Within binary-encounter-Bethe (BEB) theory on Hartree-Fock orbitals with an ωB97M-V threshold, gaseous NiH (name: nickel monohydride) (remark: not checked against measurements; Hartree-Fock's electronic state may differ from DFT's) is found to have a total electron-impact ionization cross section at 70 eV of 3.79 Å², a total electron-impact ionization cross section at 100 eV of 3.65 Å², a total electron-impact ionization cross section at 200 eV of 3.04 Å², a total electron-impact ionization cross section at 500 eV of 1.99 Å² and a total electron-impact ionization cross section at 1000 eV of 1.30 Å². gaseous Rh(NH2)(OAc)2 (name: bis(acetato)(amido)rhodium) was studied in binary-encounter-Bethe (BEB) theory on Hartree-Fock orbitals with an ωB97M-V threshold (remark: not checked against measurements; its ionization threshold is unsure; Hartree-Fock's electronic state may differ from DFT's), where its total electron-impact ionization cross section at 70 eV equals 20.3 Å², its total electron-impact ionization cross section at 100 eV equals 20.6 Å², its total electron-impact ionization cross section at 200 eV equals 17.5 Å², its total electron-impact ionization cross section at 500 eV equals 10.9 Å² and its total electron-impact ionization cross section at 1000 eV equals 6.73 Å². Within binary-encounter-Bethe (BEB) theory on Hartree-Fock orbitals with an ωB97M-V threshold, gaseous GeCl2(OMe2) (name: dichloro(dimethyl ether)germanium) (remark: not checked against measurements) is found to have a total electron-impact ionization cross section at 70 eV of 16.5 Å², a total electron-impact ionization cross section at 100 eV of 16.0 Å², a total electron-impact ionization cross section at 200 eV of 12.5 Å², a total electron-impact ionization cross section at 500 eV of 7.25 Å² and a total electron-impact ionization cross section at 1000 eV of 4.37 Å². gaseous TaS2 (name: tantalum disulfide) was studied in binary-encounter-Bethe (BEB) theory on Hartree-Fock orbitals with an ωB97M-V threshold (remark: not checked against measurements; Hartree-Fock's electronic state may differ from DFT's), where its total electron-impact ionization cross section at 70 eV equals 13.0 Å², its total electron-impact ionization cross section at 100 eV equals 12.0 Å², its total electron-impact ionization cross section at 200 eV equals 8.95 Å², its total electron-impact ionization cross section at 500 eV equals 5.01 Å² and its total electron-impact ionization cross section at 1000 eV equals 2.98 Å².